We ran PBE0-D3(BJ) on the gas-phase reaction AlBr3(NCMe) → AlBr3 + MeCN (NCMe: acetonitrile) and found that its Al-N distance to the leaving ligand in the reactant is 1.967 Å, its total Wiberg-Mayer bond order to the leaving ligand is 0.43, its relaxed force constant of the bond that breaks is 133 N/m, its Bader charge on the leaving ligand in the reactant is 0.00 e and its electronic dissociation energy to unrelaxed fragments is 150 kJ/mol.